Simulation summary

Calculations on CuCoAuSe3 (No. 14) with r2SCAN+rVV10 (remark: the magnetic order is undecided) yield a net spin moment of 0.1 μ_B/atom. Calculations on Zr6SnSi2 (I4/mcm) with r2SCAN meta-GGA yield a net spin moment of 0.0 μ_B/atom. With r2SCAN+U, we obtain for ZnNi2ZrO5 (No. 63) a net spin moment of 0.0 μ_B/atom. Calculations on NbAsO3 (Immm) with r2SCAN+rVV10 yield a net spin moment of 0.0 μ_B/atom. Calculations on NaAl22As13Te14 (No. 216) with HSE06 hybrid DFT yield a net spin moment of 0.0 μ_B/atom. Calculations on MnCoAsF (P21/c) with r2SCAN+rVV10 (remark: the magnetic order is undecided) yield a net spin moment of 0.0 μ_B/atom. With r2SCAN+U, we obtain for SrLa2MnO6 (P21/m) a net spin moment of 0.0 μ_B/atom. Calculations on Ga3MoO6 (No. 11) with r2SCAN+U yield a net spin moment of 0.0 μ_B/atom. Calculations on AlSi (No. 10) with r2SCAN meta-GGA yield a net spin moment of 0.0 μ_B/atom. With r2SCAN meta-GGA, we obtain for Cs2BaI4 (No. 122) a net spin moment of 0.0 μ_B/atom. With r2SCAN meta-GGA, we obtain for Be2SnF8 (No. 55) a net spin moment of 0.0 μ_B/atom. Calculations on Al2CO5 (No. 2) with r2SCAN+rVV10 yield a net spin moment of 0.0 μ_B/atom.